compound	symmetry	functional	theoretical least direct gap by G0W0 with spin-orbit coupling [eV]	theoretical excess of the least direct gap over the band gap by G0W0 with spin-orbit coupling [eV]
tetragonal LiAlGeSiN₄	I-4, No. 82	G0W0 from r2SCAN (with r2SCAN's spin-orbit coupling added)	5.40	0.27
Bi6SeO12	R-3	G0W0 from r2SCAN (with r2SCAN's spin-orbit coupling added)	3.37	0.20